First-principles data

Li5SnP3 in C2/c / r²SCAN / average volume per atom: 17.7 Å³/atom
CuPdF4 in P2_1/c / r²SCAN / average volume per atom: 13.1 Å³/atom
GaSnO(BO3) in Pnma / r²SCAN / average volume per atom: 12.1 Å³/atom
V3Te4Se2 in C2/m / r2SCAN+rVV10 / average volume per atom: 24.4 Å³/atom